Task: estimate the transition-state theory on r²SCAN+rVV10 result for the etch step I(g) → I (on the site's own Ge), with the surface's Ge-I parted (the first reaction of I• near the Ge-Si back bond of (*Si)GeI3) on Si(111), with one H on each top Si atom (1.15 nm² cell) (remark: this method missed its lab check on barriers; a barrierless path may exist; another bond may react more easily; semilocal DFT tends to lower or remove radicals' barriers).
Answer: log10(k/s⁻¹) from the adsorbed state at 25 °C -0.6, log10(k/s⁻¹) from the adsorbed state at 250 °C 5.1 and log10(k/s⁻¹) from the adsorbed state at 600 °C 8.1

Task: estimate the transition-state theory on ωB97M-V//r²SCAN+rVV10 with a CCSD(T) cluster correction result for the reaction O-H* + SiH3(NiPr2) → O-SiH3* + HNiPr2 (first ligand exchange) on SiO₂(101) surface (α-cristobalite) bearing 4.9 OH/nm² as single silanols (1.63 nm² cell) (remark: r2SCAN+rVV10 missed its lab check on barriers).
Answer: log10(k/s⁻¹) from the adsorbed state at 100 °C 6.6, log10(k/s⁻¹) from the adsorbed state at 200 °C 7.8, log10(k/s⁻¹) from the adsorbed state at 300 °C 8.5 and log10(k/s⁻¹) from the adsorbed state at 400 °C 9.1

Task: estimate the transition-state theory on r²SCAN+rVV10 result for the reaction F* + H* → HF(g) (recombinative desorption) at the two atoms of one dimer (Si-F and Ge-H) on otherwise passivated Si(001)-(2×1):H surface (2.36 nm² cell) (remark: this method missed its lab check on barriers; the products lie above the transition state).
Answer: log10 of the first-order rate constant for barrier crossing in 1/s at 400 °C -5.7, log10 of the first-order rate constant for barrier crossing in 1/s at 600 °C -1.4, log10 of the first-order rate constant for barrier crossing in 1/s at 800 °C 1.4 and log10 of the first-order rate constant for barrier crossing in 1/s at 1000 °C 3.2

Task: estimate the transition-state theory on rev-vdW-DF2//r²SCAN+rVV10 result for the reaction Ge-H* + SiCl4 → Ge-SiCl3* + HCl (ligand exchange on a hydrogen-ended surface) on Ge(100)-(2×1):H, one H per surface dimer atom (1.28 nm² cell) (remark: not checked against measurements).
Answer: log10(k/s⁻¹) from the adsorbed state at 300 °C -0.3 and log10(k/s⁻¹) from the adsorbed state at 400 °C 1.7

Task: estimate the transition-state theory on rev-vdW-DF2//r²SCAN+rVV10 result for the reaction H* + H* → H2(g) (recombinative desorption) at neighbouring atoms of two dimers in one row (Si-H and Si-H) on otherwise clean Si₀.₇₅Ge₀.₂₅(001)(2×1) of an unrelaxed epilayer lattice-locked to silicon, −1.0% biaxial strain (2.36 nm² cell) (remark: r2SCAN+rVV10 missed its lab check on barriers; one random arrangement of the alloy).
Answer: log k (base 10, s⁻¹), 400 °C 0.7, log k (base 10, s⁻¹), 600 °C 3.6, log k (base 10, s⁻¹), 800 °C 5.5 and log k (base 10, s⁻¹), 1000 °C 6.7